Task: estimate the GGA-PBEsol result for a perovskite (SrTiO$_{3}$)_8 cell with 1 Sr missing and Ta occupying 2 of the Ti positions (minimum-energy configuration among those sampled, fully optimized, P2 symmetry, a ≤ b ≤ c in pseudocubic notation, monodomain, clamped-cell response at 0 K) (remark: the same calculation in r2SCAN+rVV10 missed its lab check; the cell is polar, so this may be a frozen ferroelectric's response; omits the quantum motion that keeps real SrTiO3 non-polar).
Answer: b-axis relative permittivity between −1 and +1 MV/cm 174, P$_{ind}$ along b at 1 MV/cm 15.31 μC cm⁻² and ESD at 1 MV/cm along b 5.74 J/cm³